Computed values

[PBEsol] rhombohedral Li₂TiMoO₆ (R3): harmonic average of the effective mass of holes over crystal directions = 1.863 m_0